Calculated properties

Rb2SnGeSbBi (Cm) by HISS -> ΔE_mix vs. P3m1 Rb₂Sn₂SbBi and P3m1 Rb₂Ge₂SbBi 8.632 meV atom⁻¹